Calculated properties

| Formula | System | Functional | Remark | Quadrupole coupling C_Q of ⁶⁷Zn [MHz] |
|---|---|---|---|---|
| amorphous InGaZnO4 of low density (4.75 g/cm³) | Zn atom (bonded to 5 O at 1.98 to 2.22 Å), defect-free, quenched sample 6 | HSE06 on r²SCAN geometries | such values missed their lab check; a learned potential made the glass | 17.5 |